| compound | space group | method | result |
|---|---|---|---|
| orthorhombic Sr$_{4}$Au$_{3}$Ge | Pmm2, no. 25 | r2SCAN meta-GGA | minimum gold–germanium bond distance d$_{min}$ 2.90 Å; closest Au–Au contact distance 2.91 Å; minimum strontium–gold bond distance d$_{min}$ 3.26 Å |
| monoclinic Tl3Hg2USe6 | C2/m, No. 12 | r2SCAN+rVV10 | minimum mercury–selenium bond distance d$_{min}$ 2.53 Å; minimum uranium–selenium bond distance d$_{min}$ 2.68 Å; minimum thallium–selenium bond distance d$_{min}$ 3.10 Å |
| triclinic BaNiB$_{2}$O$_{5}$ | P1, no. 1 | r2SCAN+U | minimum boron–oxygen bond distance d$_{min}$ 1.36 Å; minimum nickel–oxygen bond distance d$_{min}$ 1.94 Å; minimum barium–oxygen bond distance d$_{min}$ 2.71 Å |
| CaZn2TcN4 | Pmn21 | r2SCAN meta-GGA | minimum technetium–nitrogen bond distance d$_{min}$ 1.84 Å; minimum zinc–nitrogen bond distance d$_{min}$ 2.02 Å; minimum calcium–nitrogen bond distance d$_{min}$ 2.33 Å |
| CoRhSi | Cmcm | r2SCAN meta-GGA | closest Co–Co contact distance 2.37 Å; minimum cobalt–silicon bond distance d$_{min}$ 2.38 Å; minimum rhodium–silicon bond distance d$_{min}$ 2.44 Å |
| Sc5HfP6 | C2/m | r2SCAN meta-GGA | minimum hafnium–phosphorus bond distance d$_{min}$ 2.63 Å; minimum scandium–phosphorus bond distance d$_{min}$ 2.65 Å |
| orthorhombic CaPd$_{3}$Al$_{5}$ | Cmcm, no. 63 | r2SCAN meta-GGA | minimum palladium–aluminum bond distance d$_{min}$ 2.46 Å; minimum calcium–palladium bond distance d$_{min}$ 3.34 Å |
| YCoGa6 | P4/mmm | r2SCAN meta-GGA | closest Ga–Ga contact distance 2.38 Å; minimum cobalt–gallium bond distance d$_{min}$ 2.43 Å; minimum yttrium–gallium bond distance d$_{min}$ 3.13 Å |
| Mg3V5O4(BO3)4 | P1 | r2SCAN+U | minimum boron–oxygen bond distance d$_{min}$ 1.33 Å; minimum vanadium–oxygen bond distance d$_{min}$ 1.94 Å; minimum magnesium–oxygen bond distance d$_{min}$ 1.99 Å |
| Cs4V2S7 | C2/m | r2SCAN+rVV10 | minimum vanadium–sulfur bond distance d$_{min}$ 2.11 Å; minimum cesium–sulfur bond distance d$_{min}$ 3.32 Å |
| cubic NbPtGa | F-43m, no. 216 | r2SCAN meta-GGA | minimum niobium–platinum bond distance d$_{min}$ 2.61 Å; minimum platinum–gallium bond distance d$_{min}$ 2.61 Å |
| ScRuZn2 | I4/mmm | r2SCAN meta-GGA | minimum scandium–ruthenium bond distance d$_{min}$ 2.69 Å; closest Zn–Zn contact distance 2.69 Å |
| BaIn2Te4 | I4/m | r2SCAN+rVV10 | minimum indium–tellurium bond distance d$_{min}$ 2.82 Å; minimum barium–tellurium bond distance d$_{min}$ 3.52 Å |
| tetragonal K$_{2}$Sc$_{2}$Sb$_{2}$S | I4/mmm, no. 139 | r2SCAN+rVV10 | minimum scandium–sulfur bond distance d$_{min}$ 2.45 Å; minimum scandium–antimony bond distance d$_{min}$ 3.11 Å; minimum potassium–sulfur bond distance d$_{min}$ 3.17 Å |
| tetragonal NpAm$_{4}$O$_{10}$ | I4/mmm, no. 139 | r2SCAN meta-GGA | minimum neptunium–oxygen bond distance d$_{min}$ 2.30 Å; minimum americium–oxygen bond distance d$_{min}$ 2.32 Å |
| orthorhombic Co$_{3}$IrPt$_{4}$ | Pmma, no. 51 | r2SCAN meta-GGA | minimum cobalt–platinum bond distance d$_{min}$ 2.64 Å; closest Pt–Pt contact distance 2.65 Å; minimum cobalt–iridium bond distance d$_{min}$ 2.67 Å |